First-principles data

the gas-phase dissociative ionization e⁻ + C6F14 → CF3CF2CF2CF2CF2CF2 + F⁺ + 2 e⁻, parent molecule: perfluorohexane; B2GP-PLYP-D3(BJ)//ωB97X-D3(BJ) (remark: this method's mean absolute error is over its lab check's limit); thermochemical threshold energy at 0 K 22.54 eV
the gas-phase dissociative electron attachment e⁻ + AsHBr2 → AsHBr⁻ + Br; r²SCAN-D4//ωB97X-D3(BJ) (remark: not checked against measurements); thermochemical threshold energy at 0 K 1.12 eV
the gas-phase ion-pair formation e⁻ + Sn(O)Me → SnMe⁺ + O⁻ + e⁻; CCSD(T)//ωB97X-D3(BJ) (remark: not checked against measurements); thermochemical threshold energy at 0 K 9.04 eV
dissociative attachment of a free electron to an isolated PdBr molecule producing Pd and Br⁻; ωB97M-V//ωB97X-D3(BJ) (remark: not checked against measurements); thermochemical threshold energy at 0 K -0.96 eV
gas-phase dissociative ionization e⁻ + Zr(iPr)(OMe)3 → Zr(OMe)3 + iPr⁺ + 2 e⁻; PBE0-D3(BJ)//ωB97X-D3(BJ) (remark: not checked against measurements); thermochemical threshold energy at 0 K 9.91 eV
the gas-phase dissociative electron attachment e⁻ + V(SiH3)3 → V(SiH3)2⁻ + SiH3; CCSD(T)//ωB97X-D3(BJ) (remark: not checked against measurements; some of this molecule's thresholds have a large triples correction); thermochemical threshold energy at 0 K -0.15 eV
gas-phase EI fragmentation pathway GaH(OH) + e⁻ → Ga(OH) + H⁺ + 2e⁻; r²SCAN-D4//ωB97X-D3(BJ) (remark: not checked against measurements); thermochemical threshold energy at 0 K 14.81 eV
gas-phase electron–CF3SO3H collision process yielding the CF2SO2OH⁺ fragment ion, a neutral F atom and 2 free electrons, parent molecule: trifluoromethanesulfonic acid; CCSD(T)//ωB97X-D3(BJ) (remark: not checked against measurements); thermochemical threshold energy at 0 K 14.23 eV
gas-phase ion-pair formation e⁻ + ZrCl4(PMe3) → ZrCl4⁻ + PMe3⁺ + e⁻; r²SCAN-D4//ωB97X-D3(BJ) (remark: not checked against measurements); thermochemical threshold energy at 0 K 7.00 eV
gas-phase ion-pair formation e⁻ + Mo(PhEt)(CO) → Mo(PhEt)⁻ + CO⁺ + e⁻, PhEt: ethylbenzene; B2GP-PLYP-D3(BJ)//ωB97X-D3(BJ) (remark: not checked against measurements); thermochemical threshold energy at 0 K 15.62 eV
the gas-phase dissociative electron attachment e⁻ + CF2ClBr → CF2Cl⁻ + Br; ωB97M-V//ωB97X-D3(BJ) (remark: not checked against measurements); thermochemical threshold energy at 0 K 0.66 eV
dissociative electron attachment to gas-phase ClF5 yielding ClF4⁻ + F; ωB97M-V//ωB97X-D3(BJ) (remark: not checked against measurements); thermochemical threshold energy at 0 K -3.51 eV
gas-phase dissociative ionization e⁻ + TaCl2(OMe) → TaCl(OMe) + Cl⁺ + 2 e⁻; r²SCAN-D4//ωB97X-D3(BJ) (remark: not checked against measurements; a ground state's spin is unsure); thermochemical threshold energy at 0 K 17.84 eV
dissociative electron attachment to gas-phase GeF2Cl yielding GeF2⁻ + Cl; CCSD(T)//ωB97X-D3(BJ) (remark: not checked against measurements); thermochemical threshold energy at 0 K 0.86 eV
the gas-phase dissociative electron attachment e⁻ + C2F3I → C2F3⁻ + I, parent molecule: trifluoroiodoethylene; r²SCAN-D4//ωB97X-D3(BJ) (remark: not checked against measurements); thermochemical threshold energy at 0 K 0.67 eV
the gas-phase dissociative ionization e⁻ + Te(iPr) → Te⁺ + iPr + 2 e⁻; B2GP-PLYP-D3(BJ)//ωB97X-D3(BJ) (remark: not checked against measurements; a structure keeps a stray imaginary mode); thermochemical threshold energy at 0 K 10.94 eV
gas-phase dissociative electron attachment e⁻ + HfEtCl → HfEt + Cl⁻; r²SCAN-D4//ωB97X-D3(BJ) (remark: not checked against measurements; the spin-orbit correction may lower a closed shell slightly too much); thermochemical threshold energy at 0 K 1.83 eV
electron-impact dissociative attachment of SiFCl gas forming SiF and Cl⁻; PBE0-D3(BJ)//ωB97X-D3(BJ) (remark: not checked against measurements); thermochemical threshold energy at 0 K 1.08 eV
electron-impact dissociative attachment of ZrCl3(NSi2H6) gas forming ZrCl2(NSi2H6) and Cl⁻; ωB97M-V//ωB97X-D3(BJ) (remark: not checked against measurements); thermochemical threshold energy at 0 K 1.39 eV
electron-impact dissociative attachment of AlH2I gas forming AlH2 and I⁻; B2GP-PLYP-D3(BJ)//ωB97X-D3(BJ) (remark: not checked against measurements); thermochemical threshold energy at 0 K 0.69 eV
gas-phase dissociative ionization e⁻ + AlH2(iPr) → AlH(iPr)⁺ + H + 2 e⁻; PBE0-D3(BJ)//ωB97X-D3(BJ) (remark: not checked against measurements); thermochemical threshold energy at 0 K 9.85 eV
gas-phase EI fragmentation pathway AlH2F + e⁻ → AlH2 + F⁺ + 2e⁻; B2GP-PLYP-D3(BJ)//ωB97X-D3(BJ) (remark: not checked against measurements); thermochemical threshold energy at 0 K 24.14 eV
the gas-phase ion-pair formation e⁻ + InMe2(O2CH) → InMe(O2CH)⁺ + CH3⁻ + e⁻; r²SCAN-D4//ωB97X-D3(BJ) (remark: not checked against measurements); thermochemical threshold energy at 0 K 9.48 eV
electron-impact dissociative attachment of AlOBr gas forming AlO and Br⁻; PBE0-D3(BJ)//ωB97X-D3(BJ) (remark: not checked against measurements); thermochemical threshold energy at 0 K 0.37 eV